{"formula": "intermetallic W3Mo3Al2", "sg": "Pmm2, No. 25", "xc": "r2SCAN meta-GGA", "lattice constant a [Å]": 4.924, "lattice constant b [Å]": 4.991, "lattice constant c [Å]": 4.960, "density [g/cm³]": 12.17, "mean distance to the nearest neighbour [Å]": 2.547, "mean distance from Mo to its 14 nearest neighbours [Å]": 2.883}
{"formula": "Cr2WMoN4", "sg": "P3m1", "case": "Sn substituting for Cr (site 2 of 4), 25% Sn", "xc": "GGA-PBEsol", "remark": "doubtful", "density of states within about 0.4 eV of the Fermi level [states/eV per atom]": 0.519, "spin polarisation near the Fermi level [%]": 12.89, "net spin moment of the cell [μB]": 2.44, "largest spin moment on one atom [μB]": 1.954}
{"formula": "manganese aluminum silicide (Mn4Al13Si4)", "sg": "I-4m2, No. 119", "case": "Fe atom occupying a Mn lattice site (Fe_Mn), 1 in 8", "xc": "GGA-PBEsol", "density of states within about 0.4 eV of the Fermi level [states/eV per atom]": 0.462, "spin polarisation near the Fermi level [%]": 4.60, "net spin moment of the cell [μB]": 3.088, "largest spin moment on one atom [μB]": 0.506}
{"formula": "potassium iridium sulfide (KIrS2)", "sg": "R3m, No. 160", "case": "As atom occupying a S lattice site (As_S) (site 1 of 2), 1 in 14", "xc": "HSE06 hybrid DFT", "remark": "doubtful: it includes the strain energy of another functional's geometry", "substitution energy [eV]": 1.80}
{"formula": "intermetallic Ta3Mo13", "sg": "Pm-3m, No. 221", "xc": "GGA-PBEsol", "volume [Å³ per atom]": 15.7}
{"formula": "intermetallic Ni2AgAl3", "sg": "P4/mmm, No. 123", "case": "neutral Al vacancy (V_Al) (8-fold site), 24-atom cell, from the pure elements", "xc": "r2SCAN meta-GGA", "remark": "doubtful", "formation energy [eV]": 2.67}
{"formula": "La2Pd3PtAgGa3", "sg": "Cm", "xc": "GGA-PBEsol", "density [g/cm³]": 9.569, "mean distance to the nearest neighbour [Å]": 2.657, "β of the conventional cell [°]": 109.7, "mean distance from Pd to its 4 nearest neighbours [Å]": 2.579, "mean distance from Pt to its 4 nearest neighbours [Å]": 2.582}
{"formula": "magnesium nickel phosphide (MgNi6P4)", "sg": "P-6m2, No. 187", "xc": "r2SCAN-L", "density of states within about 0.4 eV of the Fermi level [states/eV per atom]": 0.514}
{"formula": "hafnium tin platinum selenide (HfSnPt2Se8)", "sg": "C2/m, No. 12", "case": "neutral Se vacancy (V_Se) (site 2 of 4), 24-atom cell", "xc": "rVV10", "density of states within about 0.4 eV of the Fermi level [states/eV per atom]": 0.262}
{"formula": "intermetallic CoIn2", "sg": "Fddd, No. 70", "case": "(100) surface plane, 6.4 Å film", "xc": "GGA-PBEsol", "remark": "doubtful", "density of states within about 0.2 eV of the Fermi level [states/eV per atom]": 0.818, "spin polarisation near the Fermi level [%]": -38.78}
{"formula": "intermetallic Mg3La3Au2In", "sg": "P-62m, No. 189", "case": "(10-10) surface plane, 6.5 Å film", "xc": "HSE06 hybrid DFT", "density of states within about 0.2 eV of the Fermi level [states/eV per atom]": 0.868}
{"formula": "intermetallic Co2Al3", "sg": "R-3m, No. 166", "xc": "GGA-PBEsol", "bulk modulus [GPa]": 137}
{"formula": "MoWSSe3", "sg": "Pm, No. 6", "case": "2D sheet, 2 layers", "xc": "PET-OMAD-S+D3(BJ) (machine-learned potential)", "cleavage energy [J/m²]": 0.92}
{"formula": "intermetallic KTl", "sg": "P63/mmc, No. 194", "case": "Au atom occupying a Tl lattice site (Au_Tl) (site 1 of 2), 1 in 16", "xc": "r2SCAN meta-GGA", "remark": "doubtful", "net spin moment of the cell [μB]": 2}
{"formula": "intermetallic YScSn", "sg": "P4/nmm, No. 129", "xc": "vdW-DF3-opt2", "density of states within about 0.4 eV of the Fermi level [states/eV per atom]": 1.110}
{"formula": "In2PbF4", "case": "sheet", "xc": "r2SCAN meta-GGA", "lattice constant a [Å]": 4.075, "height between the outermost atoms [Å]": 5.821}
{"formula": "titanium nickel silicide (TiNi2Si2)", "sg": "I4/mmm, No. 139", "case": "Al atom occupying a Si lattice site (Al_Si), 25% Al", "xc": "GGA-PBEsol", "density of states within about 0.4 eV of the Fermi level [states/eV per atom]": 0.739}
{"formula": "BaMgAsH", "sg": "P3m1", "case": "Ge substituting for As, 1 in 9", "xc": "r2SCAN+D3(BJ)", "calculated widest gap near the Fermi level [eV]": 1.126, "calculated gap between filled and empty levels [eV]": 0.658}
{"formula": "ZnO", "sg": "F-43m", "xc": "HSE12s", "calculated widest gap near the Fermi level [eV]": 2.856, "calculated gap between filled and empty levels [eV]": 2.856, "observed": "band gap 3.27 eV (zinc blende)"}
{"formula": "intermetallic Ta7Ag", "sg": "Im-3m, No. 229", "xc": "r2SCAN meta-GGA", "remark": "doubtful: two programs disagree under PBEsol", "refractive index at 589 nm": 2.797, "extinction coefficient at 589 nm": 3.812, "extinction coefficient at 193 nm": 2.726}
{"formula": "Ge2Si3", "sg": "I-4m2, No. 119", "case": "neutral Si self-interstitial (Si_i), 30-atom cell", "xc": "vdW-DF2", "calculated gap between filled and empty levels [eV]": 0.000}
{"formula": "Cd3Hg2S5", "sg": "Imm2", "xc": "Stillinger-Weber (force field)", "lowest optical phonon at the zone centre (negative if imaginary) [cm⁻¹]": 59.33}
{"formula": "GaY8Ge3Te4", "sg": "R-3m, No. 166", "case": "neutral Ga on the Ge site (Ga_Ge), 32-atom cell, from the pure elements", "xc": "HSE06 hybrid DFT", "remark": "doubtful: it includes the strain energy of another functional's geometry", "formation energy [eV]": 1.38}
{"formula": "Sc4As2PSe", "sg": "P4/mmm, No. 123", "xc": "GGA-PBEsol", "bulk modulus [GPa]": 97}